DFT results

r2SCAN gives an In atom (with a share of the trapped electrons; neighbours O at 2.10, 2.15, 2.18, 2.47 and 2.50 Å; nearest metal Zn at 2.94 Å; 4.96 Å from the defect) at interstitial H (charge -1; as a hydroxyl; nearest metals Zn at 2.5 Å, Ga at 2.6 Å, In at 2.7 Å, Zn at 2.8 Å and Ga at 3.0 Å) in a-InGaZnO$_{4}$ (low density, 5.53 g/cc) (remark: not checked against measurements; a learned potential made the glass; the structure isn't a minimum in HSE06; metals trap two of the electrons, and in HSE06 such forms are almost never as stable as charge +1; includes a lasting rearrangement of the glass; without the cell's charged background, about 0.2 eV higher per unit of positive charge; with the core hole its sign may differ) a ΔE$_{B}$(In 1s, initial state) with respect to the pristine-film In average of 0.39 eV and an initial-state chemical shift of the In 1s XPS binding energy from the same atom's defect-free value of 0.35 eV.